Relaxed structures from a DFT study of an O vacancy near the interface of amorphous La2O3 on amorphous HfO2

They can include metastable forms and reference structures, such as a clean host or a free molecule. Learned potentials proposed many of the starting structures, and made any amorphous part.

A periodic cell (Hf80La72O267), relaxed in HSE06:
419
Lattice="11 11 0 -11 11 0 0 0 24.8596" pbc="T T T"
La -8.985 9.193 0.128
La 1.969 9.177 0.1
La 1.188 4.68 0.296
O 4.402 6.171 0.298
Hf -1.327 7.126 0.349
La 1.238 15.661 0.304
O 4.442 17.156 0.302
O -2.711 13.201 0.372
O 8.29 13.172 0.362
Hf -1.241 18.122 0.376
O 0.584 7.395 0.871
La -3.402 10.536 0.905
La 7.595 10.506 0.893
O -10.258 10.85 0.878
O 0.73 10.852 0.873
O 0.645 18.379 0.903
La -6.603 12.934 1.108
La 4.406 12.928 1.096
O -2.117 19.514 1.436
O 0.32 3.015 1.497
La -3.379 4.349 1.465
O -2.15 8.518 1.454
O 0.335 14.014 1.498
La -3.394 15.358 1.472
O 5.944 8.538 1.564
O -5.083 8.587 1.574
O -1.471 5.621 1.706
O -1.479 16.634 1.723
O 2.899 8.578 2.049
O -8.084 8.584 2.079
O -4.951 11.597 2.277
O 6.042 11.574 2.259
O -7.201 14.764 2.395
O 3.783 14.764 2.375
La 4.046 5.957 2.847
La 4.058 16.954 2.84
O -4.598 5.705 3.046
La -10.202 11.789 2.978
La 0.803 11.78 2.975
O -7.712 11.823 3.138
O 3.294 11.812 3.143
O -4.613 16.698 3.074
La -6.407 9.779 3.237
La 4.59 9.756 3.209
La 0.819 7.951 3.324
La -3.283 7.695 3.425
O -1.459 11.191 3.443
La -3.268 18.68 3.398
La 0.861 18.956 3.382
O -2.821 3.477 3.537
O 9.546 11.19 3.451
O -2.81 14.496 3.555
La -0.351 4.261 3.68
O 1.602 5.859 3.711
La -0.346 15.261 3.683
O 1.626 16.853 3.758
La 7.605 12.245 3.991
La -3.384 12.27 4.001
O 1.029 2.585 4.529
O -1.243 7.851 4.462
O 6.609 9.349 4.486
O -4.402 9.353 4.515
O -9.873 10.018 4.48
O 1.119 9.996 4.462
O 1.03 13.575 4.525
La -7.492 13.743 4.547
La 3.511 13.743 4.538
O -1.234 18.852 4.455
O 4.285 4.942 5.035
O -7.139 8.23 5.026
O 3.881 8.225 5.008
O 4.308 15.938 5.021
La -4.385 4.522 5.247
O -5.185 13.278 5.267
O 5.818 13.273 5.254
La -4.4 15.534 5.252
La -1.101 10.069 5.671
La 9.899 10.07 5.676
O -3.662 6.65 5.812
O -3.651 17.651 5.813
O -0.915 4.371 5.855
O -0.89 15.374 5.859
La -8.327 10.435 6.236
La 2.678 10.436 6.209
O -2.549 11.861 6.171
O 8.443 11.854 6.166
La 2.634 6.393 6.342
La 2.629 17.373 6.332
O 0.697 7.612 6.533
La -5.308 8.236 6.539
La 5.712 8.249 6.516
O 0.708 18.627 6.512
La -1.377 6.553 6.619
La -1.371 17.555 6.613
O -8.13 12.928 6.743
O 2.879 12.931 6.734
La 0.554 2.633 6.899
La 0.56 13.626 6.896
O -5.916 10.458 7.126
O 5.089 10.461 7.112
O 0.605 10.851 7.147
O -10.405 10.849 7.168
La -4.425 12.231 7.399
La 6.574 12.236 7.396
O 1.71 4.532 7.647
O -1.848 8.814 7.654
O 1.717 15.527 7.651
O -1.85 19.807 7.651
O 3.055 8.723 7.828
O 4.322 5.837 7.904
O -7.939 8.716 7.856
O 4.325 16.84 7.898
O -4.532 14.511 8.004
O 6.469 14.519 7.986
La -7.074 14.503 8.283
La 3.927 14.503 8.285
La 0.656 8.857 8.526
La 0.654 19.845 8.531
O -1.378 5.941 8.905
O -1.374 16.941 8.899
O -5.076 8.159 9.092
O 5.921 8.161 9.083
O 0.496 2.377 9.308
O 0.5 13.366 9.305
La -6.642 9.979 9.37
La 4.356 9.977 9.354
O -3.561 11.273 9.51
O 7.44 11.27 9.504
La -3.278 4.804 9.576
O -6.547 12.367 9.582
O 4.459 12.365 9.576
La -3.271 15.803 9.58
La -2.938 8.997 9.661
La 8.058 8.993 9.66
La 0.58 4.926 9.886
La 0.574 15.914 9.891
La 3.97 6.65 9.969
O 1.7 7.097 10.004
O -8.905 10.328 10.019
O 2.101 10.325 10.014
La 3.96 17.655 9.962
O 1.691 18.092 10.008
La -1.289 12.02 10.202
La 9.711 12.015 10.194
O 2.885 4.055 10.362
O -0.75 9.65 10.366
O 2.88 15.045 10.364
O -0.753 20.641 10.366
O -1.884 3.362 10.557
O -1.857 14.379 10.563
La -8.867 12.442 10.691
La 2.136 12.438 10.695
O -5.11 15.091 11.132
O 5.885 15.095 11.126
La -4.891 12.793 11.302
La 6.114 12.795 11.299
O -7.082 8.594 11.555
O 3.923 8.59 11.554
O -3.145 5.927 11.762
La 1.321 8.85 11.752
O -3.148 16.93 11.76
La 1.315 19.851 11.755
O -2.662 12.195 12.131
O 8.339 12.187 12.127
O 0.081 1.36 12.2
O 0.081 12.364 12.206
O 4.421 5.909 12.319
O -3.349 9.542 12.319
O 7.647 9.536 12.315
O 4.418 16.912 12.317
O 0.912 4.671 12.395
O -0.222 7.142 12.368
O -7.174 12.678 12.377
O 3.83 12.68 12.375
O 0.913 15.671 12.399
O -0.222 18.14 12.371
La 3.133 3.954 12.743
La 3.134 14.954 12.744
Hf -4.646 5.151 12.819
Hf -4.643 16.149 12.824
La -1.408 3.248 12.871
La -1.403 14.25 12.881
La -2.342 7.676 13.103
La -2.341 18.673 13.104
O -8.982 10.715 13.225
O 2.018 10.72 13.217
Hf -6.767 7.714 13.316
Hf 4.235 7.712 13.317
O -3.809 14.318 13.36
O 7.187 14.318 13.351
O 2.232 7.47 13.545
O 2.231 18.474 13.549
Hf -2.974 10.981 13.617
Hf 8.023 10.975 13.612
O -4.991 11.776 13.588
O 6.009 11.775 13.584
O -4.776 7.194 13.671
O 6.226 7.191 13.674
Hf 0.726 6.174 13.797
Hf 0.727 17.176 13.801
Hf -7.155 11.383 13.996
Hf 3.847 11.383 13.993
Hf 0.387 0.581 14.111
O -1.153 9.89 14.12
O 9.846 9.889 14.119
Hf 0.389 11.583 14.116
O -6.607 9.449 14.418
O 4.391 9.448 14.414
O -1.436 1.52 14.532
O -1.435 12.52 14.54
O -5.804 15.372 14.47
O 5.2 15.376 14.47
O 1.322 2.269 14.611
O 1.322 13.272 14.616
O -0.423 4.574 14.713
O -0.42 15.577 14.717
O 2.373 5.02 14.864
O -3.107 5.851 14.851
O 2.374 16.024 14.866
O -3.105 16.848 14.852
O -0.691 7.251 15.03
Hf -4.726 13.46 14.959
Hf 6.274 13.461 14.954
O -0.69 18.251 15.031
O -6.808 12.979 15.089
O 4.191 12.984 15.083
O -3.354 8.956 15.449
O 7.646 8.955 15.445
O -6.557 7.06 15.467
O 4.444 7.059 15.468
Hf -4.463 7.121 15.744
Hf 6.539 7.119 15.746
O -3.527 11.761 15.664
O 7.475 11.758 15.657
Hf 1.11 3.701 15.949
O -8.287 10.873 15.917
O 2.709 10.873 15.906
Hf 1.115 14.705 15.953
O -2.955 3.294 16.057
Hf 4.104 4.888 16.11
Hf -1.596 5.486 16.146
Hf -1.283 8.952 16.065
O -2.958 14.296 16.068
Hf 4.107 15.894 16.111
Hf -1.285 19.947 16.066
O -0.028 11.011 16.181
O 10.975 11.012 16.18
Hf -1.596 16.483 16.153
Hf -7.063 9.105 16.412
Hf 3.937 9.106 16.408
O -5.888 11.009 16.505
O 5.111 11.01 16.492
Hf 9.268 12.444 16.648
Hf -1.737 12.453 16.664
O 2.89 3.423 16.856
O 0.404 5.652 16.888
O -5.56 14.029 16.875
O 5.447 14.026 16.871
O 2.897 14.43 16.857
O 0.405 16.66 16.892
Hf -4.176 10.246 17.037
Hf 6.825 10.25 17.029
O -2.283 7.218 17.071
O -2.286 18.214 17.069
O -0.312 2.881 17.162
O -5.079 5.577 17.194
O -5.257 8.445 17.211
O 2.219 8.376 17.188
O 5.745 8.449 17.208
Hf -7.236 12.524 17.175
Hf 3.764 12.527 17.169
O -0.317 13.898 17.16
O -5.082 16.574 17.192
O 2.218 19.375 17.186
O -2.182 10.448 17.433
O 8.821 10.445 17.435
O 3.341 6.033 17.634
Hf -9.56 10.347 17.56
Hf 1.439 10.351 17.554
O 3.344 17.04 17.638
O -0.161 8.96 17.744
O -0.16 19.956 17.742
Hf -3.895 14.666 17.862
Hf 7.114 14.658 17.856
O -2.253 4.899 18.027
O 1.847 12.377 18.045
O -2.252 15.896 18.036
O -9.15 12.367 18.061
O -3.099 12.829 18.216
O 7.92 12.824 18.207
Hf 1.432 6.586 18.305
O -7.52 10.303 18.274
O 3.477 10.315 18.261
Hf 1.433 17.595 18.308
O 1.422 4.505 19.014
Hf -6.165 6.249 18.967
Hf 4.832 6.245 18.965
O -4.755 10.296 18.99
O 6.243 10.309 18.979
O 1.423 15.511 19.014
O -0.89 12.061 19.128
O -6.381 12.679 19.147
O 4.616 12.684 19.141
O -0.877 1.036 19.164
Hf 0.57 2.626 19.169
Hf -2.113 6.529 19.184
O -2.526 8.512 19.25
O 8.477 8.501 19.247
Hf 0.571 13.632 19.167
Hf -2.111 17.522 19.199
Hf -1.154 10.022 19.332
Hf 9.853 10.001 19.343
O -4.153 6.519 19.624
O -0.145 6.947 19.646
O -10.07 10.277 19.582
O 0.918 10.314 19.573
O -4.157 17.52 19.611
O -0.14 17.96 19.651
O 4.451 4.554 19.843
O 4.454 15.557 19.839
Hf -6.53 10.783 19.945
Hf 4.464 10.787 19.936
O -3.974 14.429 19.868
O 7.029 14.415 19.86
O 2.713 6.631 20.085
O -6.217 7.926 20.102
O 4.777 7.935 20.073
Hf 6.675 8.625 20.144
O 2.716 17.637 20.095
Hf -4.319 8.617 20.166
O -1.064 3.296 20.312
O -1.052 14.299 20.335
Hf 8.442 12.846 20.354
Hf -2.559 12.873 20.359
O 1.717 2.612 20.848
Hf 2.433 4.67 20.832
O 8.476 10.736 20.802
O -2.501 10.773 20.809
O 1.728 13.61 20.838
Hf -5.739 13.839 20.796
Hf 5.265 13.84 20.785
Hf 2.433 15.673 20.829
O 3.146 9.642 21.135
O -0.659 9.11 21.248
O -7.838 9.642 21.169
O -1.935 5.861 21.29
O -1.919 16.873 21.301
O -0.656 20.107 21.279
O -5.256 9.957 21.409
O 5.729 9.953 21.399
O 0.642 5.205 21.511
Hf -9.766 9.936 21.492
Hf 1.225 9.94 21.476
O 0.645 16.204 21.512
O -4.286 12.694 21.65
O 6.709 12.681 21.64
O -6.873 12.052 21.66
O 4.122 12.051 21.652
Hf 3.602 7.639 21.836
O -3.43 7.944 21.816
O 7.544 7.94 21.797
Hf -0.184 7.017 21.938
Hf -7.387 7.639 21.858
Hf -0.177 18.016 21.946
O -7.269 14.497 22.034
O 3.737 14.498 22.027
Hf -0.889 4.03 22.268
Hf -0.899 15.063 22.296
O -4.89 15.228 22.328
O 6.124 15.235 22.311
O -1.907 2.185 22.412
O 1.534 8.117 22.424
O -1.927 13.244 22.44
Hf -3.636 5.94 22.508
Hf 8.566 9.539 22.544
Hf -2.417 9.567 22.543
Hf -3.682 16.948 22.479
O 1.545 19.12 22.45
O 2.99 5.833 22.59
O 3.001 16.833 22.595
O -5.612 6.678 22.701
O 5.361 6.686 22.667
O -9.899 11.438 22.695
O 1.097 11.436 22.689
Hf -8.511 13.01 22.823
Hf 2.487 13.007 22.811
Hf -5.988 10.714 23.128
Hf 4.999 10.712 23.117
O 0.639 3.118 23.373
O -2.6 4.386 23.417
O -1.279 8.087 23.38
O 0.648 14.122 23.369
O -1.331 19.025 23.382
Hf -3.75 13.59 23.51
Hf 7.266 13.561 23.493
O -2.628 15.471 23.464
Hf 4.51 4.768 23.636
O 4.09 8.819 23.62
Hf 4.523 15.762 23.618
O -0.391 5.743 23.665
O -6.875 8.818 23.657
O -0.339 16.738 23.688
O -4.295 9.437 23.84
O 6.683 9.418 23.838
O -1.921 10.744 23.974
O 9.084 10.71 23.974
O -7.615 11.576 24.133
O 3.381 11.579 24.127
O -4.925 11.986 24.205
O 6.07 11.973 24.198
O 3.072 3.385 24.385
O 3.091 14.376 24.374
O -3.567 6.62 24.453
La -0.521 1.42 24.574
Hf 5.639 7.743 24.637
La -0.521 12.439 24.579
Hf -5.301 7.741 24.656
O -5.153 14.617 24.8
O 5.872 14.621 24.778

A periodic cell (Hf80La72O267, charge -1, net moment 1 μB), relaxed in HSE06:
419
Lattice="11 11 0 -11 11 0 0 0 24.8596" pbc="T T T"
La -8.994 9.204 0.111
La 1.991 9.162 0.108
La 1.272 4.681 0.259
O 4.262 6.208 0.292
La 1.225 15.681 0.282
O 4.436 17.15 0.306
Hf -1.32 7.123 0.356
O -2.711 13.157 0.374
O 8.288 13.183 0.372
Hf -1.248 18.156 0.369
O 0.587 7.392 0.878
La -3.399 10.544 0.89
La 7.58 10.506 0.877
O -10.26 10.864 0.883
O 0.742 10.851 0.866
O 0.662 18.368 0.883
La -6.605 12.935 1.095
La 4.404 12.928 1.092
O -2.137 8.533 1.444
La -3.381 15.388 1.384
O 0.328 3.05 1.489
La -3.387 4.35 1.466
O 0.327 14.032 1.49
O -2.078 19.555 1.455
O 5.952 8.511 1.565
O -5.079 8.574 1.576
O -1.47 16.679 1.74
O -1.524 5.674 1.762
O -8.091 8.611 2.066
O 2.892 8.582 2.078
O -4.951 11.586 2.281
O 6.039 11.572 2.26
O 3.749 3.769 2.384
O 3.798 14.758 2.384
La 4.026 5.965 2.812
La 4.051 16.951 2.843
La -10.187 11.79 2.986
La 0.807 11.782 2.966
O -4.622 16.702 3.028
O -4.607 5.702 3.053
O 3.295 11.808 3.145
La -6.399 9.775 3.234
La 4.599 9.756 3.206
O -7.708 11.813 3.193
La 0.808 7.959 3.325
La 0.843 18.956 3.345
La -3.271 7.685 3.403
O -1.454 11.202 3.435
La -3.261 18.679 3.375
O -2.828 3.473 3.536
O 9.568 11.213 3.479
O -2.807 14.514 3.509
La -0.343 4.268 3.661
O 1.599 5.878 3.742
La -0.358 15.265 3.661
O 1.625 16.867 3.751
La 7.608 12.242 3.991
La -3.372 12.295 3.973
O 1.036 2.594 4.527
O -1.25 7.866 4.47
O -4.396 9.332 4.517
O 6.621 9.35 4.481
O -9.879 10.004 4.475
O 1.109 10.005 4.464
O 1.029 13.58 4.516
La 3.512 13.737 4.539
La -7.489 13.758 4.546
O -1.235 18.857 4.457
O 4.291 4.966 5.009
O -7.13 8.219 5.022
O 3.881 8.264 5.033
O 4.302 15.934 5.027
La -4.384 4.52 5.237
La -4.391 15.556 5.164
O -5.167 13.303 5.264
O 5.82 13.269 5.259
La -1.106 10.076 5.666
La 9.899 10.068 5.67
O -0.913 4.372 5.842
O -3.656 6.638 5.817
O -0.908 15.37 5.844
O -3.654 17.651 5.789
La -8.325 10.444 6.217
La 2.677 10.425 6.207
O -2.539 11.879 6.154
O 8.437 11.851 6.172
La 2.637 6.392 6.333
La 2.625 17.379 6.327
O 0.703 7.615 6.533
La -5.297 8.233 6.524
La 5.724 8.258 6.511
O 0.697 18.611 6.53
La -1.372 6.552 6.614
La -1.377 17.549 6.609
O -8.126 12.934 6.74
O 2.873 12.927 6.732
La 0.554 2.642 6.892
La 0.553 13.625 6.883
O -5.914 10.458 7.118
O 5.089 10.462 7.116
O -10.401 10.848 7.159
O 0.601 10.846 7.15
La -4.416 12.227 7.384
La 6.572 12.238 7.398
O 1.703 4.538 7.645
O 1.705 15.523 7.645
O -1.853 8.813 7.652
O -1.864 19.803 7.652
O -7.951 8.725 7.841
O 3.055 8.719 7.843
O 4.323 5.824 7.906
O 4.31 16.835 7.904
O 6.462 14.516 8
O -4.549 14.456 8.103
La -7.068 14.494 8.293
La 3.918 14.501 8.279
La 0.653 8.858 8.525
La 0.654 19.848 8.527
O -1.378 5.934 8.9
O -1.379 16.933 8.895
O -5.079 8.153 9.091
O 5.921 8.159 9.084
O 0.493 2.374 9.308
O 0.5 13.362 9.3
La -6.65 9.97 9.358
La 4.355 9.977 9.356
O -3.559 11.268 9.504
O 7.437 11.27 9.511
La -3.281 4.805 9.579
O -6.57 12.349 9.596
O 4.454 12.365 9.581
La -3.273 15.798 9.595
La -2.942 8.995 9.659
La 8.057 8.99 9.662
La 0.579 4.923 9.884
La 0.568 15.908 9.886
La 3.965 6.654 9.963
O 1.696 7.096 10.008
O -8.91 10.322 10.022
O 2.098 10.326 10.018
La 3.958 17.646 9.968
O 1.691 18.092 10.01
La -1.289 12.021 10.202
La 9.708 12.015 10.198
O 2.884 4.051 10.363
O -0.753 9.65 10.366
O 2.879 15.048 10.363
O -0.756 20.643 10.366
O -1.888 3.362 10.562
O -1.834 14.39 10.571
La -8.87 12.435 10.697
La 2.135 12.438 10.695
O 5.885 15.094 11.135
O -5.114 15.085 11.153
La -4.898 12.79 11.292
La 6.114 12.794 11.302
O -7.083 8.589 11.555
O 3.921 8.593 11.553
O -3.152 5.936 11.758
La 1.318 8.85 11.753
O -3.151 16.933 11.763
La 1.314 19.848 11.755
O -2.666 12.2 12.127
O 8.338 12.186 12.134
O 0.077 1.356 12.205
O 0.079 12.358 12.206
O 4.423 5.913 12.317
O -3.35 9.546 12.319
O 7.647 9.537 12.324
O 4.418 16.91 12.322
O 0.911 4.67 12.394
O -0.225 7.141 12.368
O -7.177 12.681 12.382
O 3.829 12.68 12.377
O 0.913 15.671 12.401
O -0.225 18.138 12.373
La 3.137 3.958 12.742
La 3.133 14.954 12.746
Hf -4.643 5.152 12.825
Hf -4.641 16.15 12.834
La -1.405 3.242 12.877
La -1.397 14.25 12.887
La -2.344 7.679 13.103
La -2.342 18.675 13.11
O -8.982 10.716 13.224
O 2.018 10.72 13.218
Hf -6.768 7.714 13.319
Hf 4.233 7.712 13.316
O -3.8 14.323 13.37
O 7.19 14.318 13.356
O 2.229 7.47 13.544
Hf -2.974 10.987 13.615
Hf 8.025 10.975 13.622
O -4.991 11.779 13.586
O 6.009 11.777 13.589
O 2.229 18.474 13.552
O -4.776 7.196 13.674
O 6.225 7.193 13.676
Hf 0.723 6.173 13.797
Hf 0.726 17.175 13.803
Hf -7.155 11.384 13.999
Hf 3.846 11.385 13.996
Hf 0.388 0.577 14.119
O -1.153 9.889 14.12
O 9.848 9.887 14.124
Hf 0.39 11.58 14.12
O -6.607 9.45 14.418
O 4.39 9.45 14.411
O -1.434 1.518 14.541
O -1.435 12.517 14.542
O -5.807 15.37 14.467
O 5.199 15.375 14.471
O 1.322 2.268 14.612
O 1.319 13.274 14.613
O -0.425 4.572 14.71
O -0.422 15.579 14.72
O -3.109 5.848 14.844
O 2.37 5.021 14.862
O 2.374 16.023 14.866
O -3.104 16.849 14.853
O -0.695 7.248 15.028
Hf -4.724 13.462 14.961
Hf 6.275 13.46 14.958
O -0.689 18.25 15.034
O -6.807 12.981 15.091
O 4.19 12.986 15.085
O -3.356 8.955 15.446
O 7.647 8.957 15.445
O -6.556 7.061 15.47
O 4.441 7.06 15.463
Hf -4.461 7.12 15.747
Hf 6.537 7.121 15.749
O -3.526 11.763 15.662
O 7.476 11.763 15.663
Hf 1.111 3.701 15.949
O -8.288 10.87 15.915
O 2.708 10.876 15.904
Hf 1.113 14.705 15.954
O -2.953 3.303 16.063
Hf 4.105 4.889 16.111
Hf -1.603 5.472 16.147
Hf -1.285 8.947 16.064
O -2.956 14.3 16.074
Hf 4.106 15.891 16.111
Hf -1.286 19.943 16.073
O -0.026 11.009 16.181
O 10.977 11.012 16.185
Hf -1.598 16.484 16.162
Hf -7.062 9.107 16.414
Hf 3.933 9.107 16.406
O -5.888 11.011 16.501
O 5.111 11.012 16.492
Hf 9.271 12.444 16.665
Hf -1.737 12.453 16.673
O 2.891 3.425 16.855
O 0.398 5.65 16.885
O -5.561 14.033 16.872
O 5.445 14.025 16.873
O 2.895 14.428 16.858
O 0.406 16.658 16.892
Hf -4.177 10.248 17.034
Hf 6.823 10.249 17.036
O -2.293 7.208 17.064
O -2.288 18.214 17.071
O -0.313 2.888 17.159
O -5.082 5.574 17.192
O -5.256 8.447 17.211
O 2.217 8.378 17.183
O 5.74 8.453 17.198
Hf -7.232 12.528 17.181
Hf 3.764 12.523 17.174
O -0.318 13.901 17.158
O -5.085 16.577 17.185
O 2.224 19.377 17.195
O -2.183 10.442 17.428
O 8.82 10.44 17.432
O 3.337 6.035 17.626
Hf 1.437 10.348 17.556
Hf -9.557 10.35 17.563
O 3.339 17.035 17.635
O -0.163 8.955 17.742
O -0.155 19.953 17.746
Hf -3.9 14.669 17.866
Hf 7.109 14.659 17.861
O -2.252 4.893 18.034
O 1.846 12.376 18.044
O -2.255 15.899 18.046
O -9.148 12.373 18.054
O -3.111 12.823 18.21
O 7.907 12.821 18.207
Hf 1.429 6.576 18.309
O -7.517 10.312 18.276
O 3.476 10.316 18.258
Hf 1.427 17.591 18.313
O 1.423 4.508 19.012
Hf -6.172 6.238 18.968
Hf 4.822 6.259 18.965
O -4.752 10.297 18.986
O 6.251 10.298 18.984
O 1.418 15.51 19.015
O -0.882 1.043 19.13
O -0.894 12.059 19.099
O -6.378 12.687 19.145
O 4.621 12.674 19.141
Hf 0.58 2.632 19.172
Hf -2.114 6.524 19.188
O -2.528 8.507 19.243
O 8.48 8.501 19.248
Hf 0.57 13.631 19.169
Hf -2.126 17.513 19.227
Hf -1.158 10.019 19.329
Hf 9.853 10.004 19.34
O -4.157 6.513 19.609
O -0.147 6.945 19.645
O -10.069 10.298 19.581
O 0.912 10.313 19.574
O -4.171 17.535 19.587
O -0.146 17.947 19.656
O 4.457 4.562 19.841
O 4.452 15.546 19.838
Hf -6.521 10.798 19.945
Hf 4.467 10.773 19.941
O -3.964 14.428 19.865
O 7.03 14.416 19.863
O 4.763 7.965 20.048
O 2.717 6.633 20.075
O -6.22 7.914 20.101
O 2.716 17.628 20.091
Hf -4.325 8.609 20.153
Hf 6.679 8.612 20.163
O -1.055 3.29 20.315
O -1.047 14.29 20.333
Hf -2.563 12.87 20.355
Hf 8.446 12.85 20.355
O 1.728 2.614 20.846
Hf 2.448 4.674 20.845
O 8.494 10.75 20.806
O -2.493 10.771 20.801
O 1.734 13.606 20.833
Hf 5.264 13.829 20.789
Hf -5.727 13.857 20.817
Hf 2.428 15.668 20.834
O 3.138 9.649 21.139
O -0.664 9.102 21.247
O -7.83 9.647 21.166
O -1.936 5.854 21.291
O -1.921 16.85 21.332
O -0.648 20.108 21.256
O -5.251 9.949 21.402
O 5.732 9.95 21.403
O 0.643 5.205 21.507
Hf -9.76 9.94 21.487
Hf 1.219 9.939 21.48
O 0.648 16.202 21.524
O -4.283 12.67 21.636
O 6.716 12.679 21.639
O 4.127 12.048 21.652
O -6.864 12.055 21.665
Hf 3.603 7.641 21.839
O -3.438 7.933 21.801
O 7.591 7.941 21.798
Hf -0.182 7.015 21.942
Hf -7.388 7.636 21.856
Hf -0.181 18.019 21.944
O -7.258 14.509 22.042
O 3.739 14.495 22.029
Hf -0.883 4.034 22.275
Hf -0.922 15.072 22.3
O -4.858 15.183 22.32
O 6.129 15.228 22.314
O -1.906 2.195 22.413
O 1.525 8.121 22.435
O -1.937 13.248 22.429
O 1.555 19.115 22.429
Hf -3.635 5.936 22.515
Hf 8.583 9.548 22.547
Hf -2.426 9.557 22.535
O 2.995 5.833 22.575
O 5.358 6.725 22.609
O 3.001 16.83 22.595
Hf -3.687 16.962 22.599
O -5.612 6.668 22.704
O -9.893 11.432 22.701
O 1.092 11.443 22.683
Hf -8.492 13.013 22.826
Hf 2.49 13.003 22.812
Hf -5.991 10.698 23.122
Hf 5.003 10.693 23.126
O 0.648 3.119 23.364
O -2.595 4.388 23.428
O -1.301 8.069 23.374
O 0.641 14.128 23.364
O -1.236 19.111 23.401
Hf -3.756 13.567 23.506
Hf 7.268 13.558 23.496
Hf 4.589 4.815 23.646
O 4.091 8.816 23.623
O -2.614 15.437 23.551
Hf 4.523 15.759 23.619
O -0.378 5.742 23.672
O -6.878 8.805 23.653
O -0.361 16.757 23.682
O -4.293 9.419 23.834
O 6.671 9.428 23.836
O -1.913 10.736 23.955
O 9.059 10.754 23.968
O -7.611 11.551 24.135
O 3.378 11.577 24.128
O -4.92 11.955 24.199
O 6.062 11.981 24.201
O 3.083 3.346 24.384
O 3.086 14.377 24.376
O -3.574 6.613 24.46
La -0.517 1.439 24.584
Hf 5.662 7.688 24.639
La -0.52 12.438 24.573
Hf -5.304 7.733 24.659
O -5.162 14.545 24.827
O 5.869 14.622 24.779
